DFT results

SiCH2Cl3 in P21/c; r2SCAN+rVV10; elastic stiffness C46 1.0 GPa
BaLi2S7U2 in I4/mmm; r2SCAN; size of the spin moment per uranium atom with spin-orbit interaction included 1.07 μ_B
U in Cmcm; r2SCAN; reflectance at 450 nm 67 %; reflectance at 550 nm 68 %; reflectance at 633 nm 68 %; reflectance at 650 nm 69 %
Br4K2Sr in Pbam; HSE06; calculated band gap 5.57 eV